DFT results

Formula  Space group  System  Theory  Remark  Result
Sn2BiNbO6  R3  sheet, 1 layer  SevenNet-0 (machine-learned potential)  doubtful: it includes the strain energy of another functional's geometry  formation enthalpy -1.68 eV atom⁻¹
cristobalite-like boron phosphate  -  neutral V_P, 30-atom host supercell, chemical potentials taken from the elemental phases  SCAN  doubtful: it includes the strain energy of another functional's geometry  defect formation energy 13.30 eV
L12 TiZn3  Pm-3m  (111) surface, 13.4 Å film  RPBE  -  electronic DOS in a window of about ±0.2 eV centered on the Fermi energy 0.763 states/eV per atom
ZnCd2S3  Cmc21  -  LDA  -  mixing enthalpy with respect to P63mc ZnS and P63mc CdS 4.435 meV atom⁻¹